Crystal & Symmetry & Theory & Crystallographic density Dx [g/cm^3] & Nearest-neighbor distance averaged over all atoms [Å] & Lattice constant a [Å] & c-axis lattice parameter [Å] & Mean bond length between the Ru site and its 3 nearest neighbours [Å] \\
\hline
hexagonal Sc2RuN2O2 & P-6m2 & DFT (PBEsol) & 5.153 & 2.067 & 3.182 & 9.226 & 1.837 \\